Calculations on CdHgZn2Te4 (Amm2) with r2SCAN yield a hole effective mass (harmonic mean over directions) of 0.150 m_e.

Calculations on Cs2TlCl3 (Immm) (biaxially strained by -1.5% in the (001) plane) with SCAN+rVV10 yield an atomic volume of 37 Å^3/atom.